DFT results

According to vdW-DF3-opt2, the (001) face of BaSO<sub>4</sub> (barium sulfate) (Pnma, orthorhombic) (10.7 Å thick film) (remark: doubtful: it includes the strain energy of another functional's geometry) has a specific surface energy of 0.51 J m-2. At the mBEEF level, the (100) surface of SrMgAu5 (I-4m2) (7.1 Å film) (remark: doubtful: it includes the strain energy of another functional's geometry) shows a specific surface energy of 0.81 J m-2.